Simulation summary

We ran r²SCAN on $\mathrm{Zr_{C}}$ in 3C-SiC (No. 216) and found that its closest zirconium–carbon distance, charge state +1 is 2.33 Å, its displacement of Zr from the lattice site in charge state +1 is 0.97 Å, its closest zirconium–silicon distance, charge state 0 is 2.33 Å and its displacement of Zr from the lattice site in charge state 0 is 0.99 Å.